| Crystal | Symmetry | Method | Calculated E_gap [eV] | measured |
|---|---|---|---|---|
| zirconium diselenide | Fd-3m | mTASK | 0.93 | ZrSe2 (P-3m1): band gap = 1.2 eV |
| CaY2AlO | P4/mmm | r²SCAN | 0.00 | - |